Simulation summary

Crystal	Symmetry	Functional	Real dielectric function ε1(633 nm)	Imaginary permittivity ε″ at 633 nm
ScCo6Ge4Si2	P6/mmm	r2SCAN	4.3	9.3
Zr8Al2C3N3	P-3m1	r2SCAN	-0.35	25
La6CuSe5	C2/m	r²SCAN+rVV10	-2.1	3.5
ordered Hf0.5Ti0.5CuSi2	P4mm	r2SCAN	0.30	24
ScCuAl4	Cmcm	r2SCAN	1.1	33
Zr6IrPt	I4/mmm	r2SCAN	-12	26
Pt2AuZn6	Immm	r2SCAN	-16	16
Ca4CuGa	I422	r2SCAN	-11	7.9
TaNbW	Fmm2	r2SCAN	-1.6	21
Hf2ZrMn	P4/mmm	r2SCAN	-5.5	16
Zr3Al5	Cmcm	r2SCAN	4.8	18
Sc5Pb3	P63/mcm	r2SCAN	2.6	21